{"compound": "IrSr2H5", "space_group": "I4mm", "method": "r2SCAN", "mean atomic volume [A^3/atom]": 13.9}
{"compound": "CeCs2Br6", "space_group": "P-31m", "method": "r²SCAN+rVV10", "formation energy [eV per atom]": -1.87}